surface reaction C2H2(ads) → CHC(ads) + H(ads) on NiAl(110) (Al/Ni termination, Al precoverage 12.8 nm⁻²), surface cell area 0.94 nm²
functional: rev-vdW-DF2
remark: this method missed its lab check on clean surfaces' barriers; the barrier may be too high, as the path starts above the reactants' lowest state
activation barrier from the adsorbed reactant: 1.47 eV
energy of the transition state relative to the gas-phase reactant: -0.48 eV
energy of the transition state less that on the clean surface, both relative to the gas: 0.25 eV

the gas-phase dissociative ionization e⁻ + Rh(cod) → Rh + cod⁺ + 2 e⁻, cod: 1,5-cyclooctadiene
functional: PBE0-D3(BJ)//ωB97X-D3(BJ)
remark: not checked against measurements; a ground state's spin is unsure; an atom's spin-orbit lowering may be too small
thermochemical threshold energy at 0 K: 11.16 eV

a rearranged form of amorphous SiO2 with OH, after replacing 0.7 OH per nm² by F, 1.45 nm² cell
functional: HSE06//r²SCAN+rVV10
remark: one patch of a glass that a learned potential made
highest occupied level of the slab's upper half (relative to vacuum): -9.08 eV
lowest unoccupied level of the slab's upper half (relative to vacuum): -1.58 eV

Cu (No. 225), Cu divacancy
functional: RPBE
remark: the same calculation in r2SCAN missed its lab check on diffusion in compounds, but not in pure metals
formation energy: 1.93 eV